Calculated properties

r2SCAN molecular dynamics gives the recoil ejection of H from the surface of H-terminated Si0.5Ge0.5(100)-(2×1) (one H per dimer atom) after addition of 2.4 HCl per nm² (1.22 nm² slab at 0 K, H launched at 3.322 eV along the outward normal from 1.84 Å below the top atom, 1 bond to substrate Ge, single run) a peak pull-back force F_max(H) of 2.70 eV/Å, a height gained by the hydrogen atom at the force maximum of 0.53 Å, a θ_exit (from the surface normal, as the H comes clear) of 29 degrees, a tangential kinetic energy of the hydrogen atom as it breaks free of the surface of 0.04 eV, a kinetic energy in the slab upon escape of the hydrogen atom of 0.02 eV and a largest displacement of any substrate atom when the hydrogen atom breaks free of the surface of 0.05 Å.
r2SCAN molecular dynamics predicts that the recoil ejection of H from the surface of HF-treated Si(110) (starting termination of one H per top Si, uptake of 0.8 HF per nm²) (1.25 nm² slab at 0 K, H launched at 4.007 eV along the outward normal from 1.14 Å below the top atom, 1 bond to substrate Si, single run) has a peak pull-back force F_max(H) of 2.89 eV/Å, a height gained by the hydrogen atom at the force maximum of 1.15 Å, a θ_exit (from the surface normal, as the H comes clear) of 21 degrees, a tangential kinetic energy of the hydrogen atom as it breaks free of the surface of 0.01 eV, a kinetic energy in the slab upon escape of the hydrogen atom of 0.11 eV and a largest displacement of any substrate atom when the hydrogen atom breaks free of the surface of 0.28 Å.
r2SCAN molecular dynamics predicts that the recoil ejection of H from the surface of (110) surface of molybdenum, initially bare, with 3.6 hydrogen atoms added per square nanometer (3.306 eV H recoil perpendicular to and away from the surface, outermost site, 3 H–Mo surface bonds, cell area 0.84 nm², 0 K, one run) has a peak pull-back force F_max(H) of 1.96 eV/Å, a height gained by the hydrogen atom at the force maximum of 0.98 Å, a θ_exit (from the surface normal, as the H comes clear) of 19 degrees, a tangential kinetic energy of the hydrogen atom as it breaks free of the surface of 0.02 eV, a kinetic energy in the slab upon escape of the hydrogen atom of 0.01 eV and a largest displacement of any substrate atom when the hydrogen atom breaks free of the surface of 0.05 Å.
r2SCAN molecular dynamics predicts that the recoil ejection of H from the surface of hydroxylated anatase TiO2(001), with 4.7 terminal OH per nm² (outermost H atom with 1 H-O bond to the surface, 5.955 eV recoil along the outward surface normal, 1.28 nm² cell, 0 K, single trajectory) has a peak pull-back force F_max(H) of 5.62 eV/Å, a height gained by the hydrogen atom at the force maximum of 0.53 Å, a θ_exit (from the surface normal, as the H comes clear) of 53 degrees, a tangential kinetic energy of the hydrogen atom as it breaks free of the surface of 0.31 eV, a kinetic energy in the slab upon escape of the hydrogen atom of 0.10 eV and a largest displacement of any substrate atom when the hydrogen atom breaks free of the surface of 0.26 Å.